{"compound": "RuTeF", "space_group": "P3m1, trigonal", "method": "PBEsol", "remark": "doubtful: the run may have ended in a false, metastable or unconverged electronic or spin state", "total magnetic moment per atom [μB/atom]": 0.00}
{"compound": "Cu2CdSiS2Te2", "space_group": "C2", "method": "HSE06", "computed band gap [eV]": 1.66}
{"compound": "VTl3SeS3", "space_group": "R3m, rhombohedral", "method": "HSE06", "formation energy per atom [eV/atom]": -0.65}
{"compound": "Al2Ga2As2PSb", "space_group": "P2, monoclinic", "method": "r²SCAN+SOC", "cell volume per atom [Å³ per atom]": 23.7}